Formula & Symmetry & System & Method & Remark & Result \\
\hline
HgMg₂Te₃ & Cc, monoclinic & - & DFT-LDA & doubtful: it includes the strain energy of another functional's geometry & E_f -0.59 eV per atom \\
CuLaS₂ & P2₁/c, monoclinic & Cd substitutional on Cu, 25% Cd doping & r2SCAN meta-GGA & - & unit-cell parameter a 6.580 Å; lattice constant b 7.464 Å; lattice parameter c 7.248 Å; average distance from the dopant site to its 5 nearest neighbors 2.693 Å; relative change in volume per atom 6.020 % \\